Computed values

[r2SCAN+rVV10] BPSG with an atomic ratio B:P:Si = 3:2:14 (modeled as Si₂₈B₆P₄O₇₅), reaction B-O + CH3OH → B-OCH3 + H-O of one molecule with one B-O bond, at one 1.35 Å bond picked as typical, with the attacked B bonded to 3 O, and the leaving O to 1 B and 1 Si at an angle of 149° to the bond, before the molecule comes (remark: the glass is a bond-switching model): Bader atomic charge Q of the attacked boron centre = 2.44 e, leaving O Bader charge = -1.63 e